First-principles data

A (201)-oriented surface of Ni₂LaSbAs (P4/nmm) (spin-paired calculation) was studied in r2SCAN meta-GGA, where its work function φ equals 3.47 eV. CrInCl₆ (C2) was studied in r2SCAN+rVV10, where its volume per atom equals 24.3 Å3/atom. Ti₃Ge₂ (P4/mbm) (spin-paired calculation) was studied in r2SCAN meta-GGA, where its E_f equals -0.70 eV/atom. Within r2SCAN meta-GGA, Th3Rh7Be2 (R-3m) is found to have a volume per atom of 16.6 Å3/atom.